1. Ag1 S3 Sn1 Tl1 [#63], -1.6% (001) biaxial strain: DFT (PBEsol) median of the energy distribution of optical transitions 2.545 eV, ΔE vs. the undeformed cell 2.090 meV per atom, mean in-plane normal stress in the tension-positive convention -0.811 GPa
2. Ga4SnSb2Te [Fmm2], +0.8% biaxial strain in the (001) plane: DFT (r2SCAN) V/N 29.7 A^3/atom
3. Bi12ZrO20 sillenite: DFT (PBEsol) electron band mass 0.49 m₀
4. Fe3 Ga4 Mn1 [#123]: DFT (PBEsol) (remark: without LO-TO splitting) highest Γ-point phonon frequency 267 1/cm
5. Cd1 U1 [#123]: DFT-LDA net spin moment 0.63 μ_B/atom
6. chloroform (CHCl3) [#173], pressure: 3 GPa: rVV10 calculated lowest direct band-gap energy E_dir 4.595 eV
7. Bi1 In2 Pd4 Sb1 Zr4 [#82], +0.5% (001) biaxial strain: DFT (r2SCAN) ΔE vs. the undeformed cell 0.624 meV per atom, mean in-plane normal stress in the tension-positive convention 0.926 GPa
8. Sr2Rh4CuSb3 [P-4m2]: DFT (r2SCAN) V/N 20.9 A^3/atom
9. Cu1 Sc1 Ti1 [#65]: optB88-vdW (remark: doubtful) net spin moment 0.00 μ_B/atom
10. CuAgGeS3 [Cm], -1.5% biaxial strain in the (001) plane: HSEsol calculated lowest direct band-gap energy E_dir 0.667 eV
11. As2 Ga4 N1 P1 [#156], pressure: 2 GPa: DFT (r2SCAN) unit-cell edge length a 3.748 angstrom, unit-cell edge length c 12.34 angstrom, density 5.238 g cm⁻³, average nearest-neighbor distance ⟨dNN⟩ 2.226 angstrom, average first-shell bond length around the Ga site 2.292 angstrom
12. calcium oxide (CaO): DFT (PBEsol) electron band mass 0.55 m₀ [measured: CaO (phase not stated): electron mass 0.5 m_e (700 K, Hall mobility)]